Calculated properties

compound & space group & system & theory & remark & substitution energy [eV] \\
\hline
Nb3B2 & P4/mbm & Sc substituting for Nb (6-fold site), 1 in 18 & optB88-vdW & doubtful: it includes the strain energy of another functional's geometry & 0.7 \\
cubic CoMnVSi & F$\bar{4}$3m, #216 & titanium substituting for vanadium, sublattice concentration 1/8 & PET-OMat-S (machine-learned potential) & - & -0.8 \\
hexagonal AgBa$_2$LiP$_2$ & P$\bar{6}$m2, #187 & cadmium substituting for lithium, sublattice concentration 1/4 & HSE & - & 1.4 \\
rhombohedral CrMgF$_6$ & R$\bar{3}$, #148 & indium substituting for chromium, sublattice concentration 1/4 & SCAN+rVV10 & doubtful: it includes the strain energy of another functional's geometry & 2.9 \\
rhombohedral SnAl$_3$Sr$_2$ & R$\bar{3}$m, #166 & sodium substituting for strontium, sublattice concentration 1/8 & PET-OMat-S (machine-learned potential) & - & 1.1 \\
tetragonal RhTi$_2$ & I4/mmm, #139 & calcium substituting for rhodium, sublattice concentration 1/9 & PET-OMat-S (machine-learned potential) & - & 4.3 \\
tetragonal IrYSi$_3$ & I4mm, #107 & gallium substituting for silicon (5-fold site), sublattice concentration 1/15 & rMS-RPBEl & doubtful: it includes the strain energy of another functional's geometry & 0.1 \\
monoclinic In$_4$P$_2$AsSb & Cm, #8 & selenium substituting for arsenic (site 2 of 2), sublattice concentration 1/4 & r²SCAN & doubtful & 0.0 \\